Within r2SCAN+rVV10, tetragonal Mg₄FrP₃ (P4/mmm, tetragonal) is found to have an electron DOS effective mass of 0.35 m_e, an effective conduction band density of states (300 K) of 5.2e+18 per cm³, a spacing of the two lowest CBs of 0.64 eV, an effective hole mass of 1.4 m_e, an effective hole mass for density of states calculations of 3.0 m_e and an effective density of states in the valence band at 300 K of 1.3e+20 per cm³.

Within r2SCAN meta-GGA, PbSb2O6-type CaSb2O6 (P-31m) is found to have an electron DOS effective mass of 0.42 m_e, an effective conduction band density of states (300 K) of 6.9e+18 per cm³, a spacing of the two lowest CBs of 2.92 eV, an effective hole mass of 4.7 m_e, an effective hole mass for density of states calculations of 7.6 m_e and an effective density of states in the valence band at 300 K of 5.3e+20 per cm³.

Within r2SCAN meta-GGA, rhombohedral B₄C is found to have an electron DOS effective mass of 4.0 m_e, an effective conduction band density of states (300 K) of 2e+20 per cm³, a spacing of the two lowest CBs of 0.60 eV, an effective hole mass of 0.72 m_e, an effective hole mass for density of states calculations of 4.1 m_e and an effective density of states in the valence band at 300 K of 2.1e+20 per cm³.

monoclinic SrEuO₂H₂I₂ (Cm, monoclinic) was studied in r2SCAN meta-GGA, where its electron DOS effective mass equals 0.21 m_e, its effective conduction band density of states (300 K) equals 2.3e+18 per cm³, its splitting between the lowest CB and the next like-spin CB equals 1.16 eV, its E_CBM(opposite spin) − E_CBM equals 0.15 eV, its effective hole mass for density of states calculations equals 20 m_e and its effective density of states in the valence band at 300 K equals 2.2e+21 per cm³.

trigonal MoW₂Te₆ (P3m1, trigonal) was studied in r2SCAN+rVV10, where its electron DOS effective mass equals 2.8 m_e, its effective conduction band density of states (300 K) equals 1.2e+20 per cm³, its spacing of the two lowest CBs equals 0.13 eV, its effective hole mass equals 0.84 m_e, its effective hole mass for density of states calculations equals 1.5 m_e and its effective density of states in the valence band at 300 K equals 4.5e+19 per cm³.

Within r2SCAN meta-GGA, cubic CuLiK₂F₆ (Fm-3m, cubic) is found to have an electron DOS effective mass of 7.8 m_e, an effective conduction band density of states (300 K) of 5.5e+20 per cm³, a splitting between the lowest CB and the next like-spin CB of 0.04 eV, an effective hole mass of 3.7 m_e, an effective hole mass for density of states calculations of 5.3 m_e and an effective density of states in the valence band at 300 K of 3.1e+20 per cm³.

triclinic NaC₄N₃ (P-1, triclinic) was studied in r2SCAN meta-GGA, where its electron DOS effective mass equals 9.2 m_e, its effective conduction band density of states (300 K) equals 7e+20 per cm³, its spacing of the two lowest CBs equals 0.01 eV, its effective hole mass equals 7.6 m_e, its effective hole mass for density of states calculations equals 6.8 m_e and its effective density of states in the valence band at 300 K equals 4.4e+20 per cm³.

monoclinic C₄H₁₀N₈NiS₂ (C2/c, monoclinic) was studied in r2SCAN+rVV10, where its electron DOS effective mass equals 8.9 m_e, its effective conduction band density of states (300 K) equals 6.7e+20 per cm³, its spacing of the two lowest CBs equals 0.00 eV, its effective hole mass equals 19 m_e, its effective hole mass for density of states calculations equals 14 m_e and its effective density of states in the valence band at 300 K equals 1.3e+21 per cm³.